Calculated properties

Task: estimate the r2SCAN+rVV10 with HSE06 band edges result for the Pd(100)/AlGa3N4(010) [wurtzite (11-20)] interface (remark: this method failed a lab check: a barrier's change between two metals on one substrate).
Answer: electron barrier 1.91 eV and hole barrier 1.82 eV